DFT results

At the DFT-LDA level, Ni2Al5 (I4/mmm) (-1.2% uniaxial strain along [110]) shows a volume per atom of 13.3 A^3/atom.
At the DFT (r2SCAN) level, In5AlAs6 (Cm) (uniaxial strain ∥ [100]: +1.5%) shows a lattice parameter a of 22.27 Å, a unit cell dimension b of 4.265 Å, a c-axis lattice parameter of 7.366 Å, a mass per unit volume of 5.254 g/cm^3, a mean NN distance of 2.585 Å and a shortest In–neighbor distance in the first coordination shell of 2.617 Å.
According to PET-MAD-S 1.6 (machine-learned potential), SnGeSi5C5 (Cm) (+2% (001) biaxial strain) has a volume per atom of 17.8 A^3/atom.
According to DFT (PBE), TiSiN2O (Cc) has a formation energy per atom of -1.71 eV per atom.
At the DFT (PBEsol) level, TiMoH (Cm) (uniaxial strain ∥ [001]: -3%) shows an electronic density of states near the Fermi level (within about 0.2 eV) of 0.713 states/eV per atom, a mean carrier speed at the Fermi energy of 3.580 10⁵ m/s, a strain energy per atom of 5.265 meV per atom and a uniaxial stress (tension positive) of -4.734 GPa.
At the optB88-vdW level, ordered Ge0.125Si0.875 (P-43m) shows a volume per atom of 20.8 A^3/atom.
At the hybrid DFT (HSE06) level, ScBi2FeO6 (R3) (+2% (0001) biaxial strain) shows a net magnetization of 0.50 μB per atom.
At the DFT (PBEsol) level, RbAu3Se2 (P-3m1) (+2.4% (0001) biaxial strain) shows a calculated band-gap energy of 1.33 eV.
According to DFT (PBEsol), MgZnSnO4 (Imma) has a lattice parameter a of 6.053 Å, a unit cell dimension b of 6.238 Å, a c-axis lattice parameter of 8.703 Å, a mass per unit volume of 5.506 g/cm^3, a mean NN distance of 2.023 Å and a shortest Zn–neighbor distance in the first coordination shell of 2.105 Å.
According to hybrid DFT (HSE06), ordered CdS0.25Se0.25Te0.5 (P3m1) (uniaxial strain ∥ [0001]: +2%) has a calculated band-gap energy of 0.61 eV.
At the DFT (PBE) level, Ba2LaRuO6 (R-3) (at p = 1.5 GPa) shows a net magnetization of 0.30 μB per atom.
At the DFT-LDA level, spinel ZnMn2O4 (remark: not the ground state) shows a calculated band-gap energy of 0.00 eV. When it is measured, the band gap is 1.7 eV (spinel, p-type).
According to PET-OMAD-S+D3(BJ) (machine-learned potential), GeSi3O8 (Pmmm) has a volume per atom of 8.1 A^3/atom.
According to DFT (PBEsol), Au4InSb (F-43m) (at p = 6 GPa) has a volume per atom of 19.3 A^3/atom.
At the DFT (PBEsol) level, InGaAl2S5O (P1) (+1.5% (001) biaxial strain) shows a lattice parameter a of 7.415 Å, a unit cell dimension b of 7.874 Å, a c-axis lattice parameter of 7.847 Å, a mass per unit volume of 3.597 g/cm^3, a mean NN distance of 2.161 Å and a shortest In–neighbor distance in the first coordination shell of 2.089 Å.
According to hybrid DFT (HSE06), LaScAl2O6 (R32) has a calculated Eg (direct) of 5.579 eV.